First-principles data

Formula & System & Method & Remark & EB(F 1s) (adsorbate-free surface E_vac = 0, calibrated to one experimental line) [eV] \\
\hline
hydroxylated (001) face of monoclinic-phase HfO2 bearing 7.6 bridging OH groups per square nanometer & F atom (bonded to N; one of 3 alike) of intact adsorbed NF3, θ = 0.95 nm⁻² & PBEsol ΔSCF on r2SCAN+rVV10 geometries & its lab check passed, but had no case like this; at best metastable, as a reacted form is lower; less sure, as electrons probably drifted into a level that the hole pulls down & 693.51 \\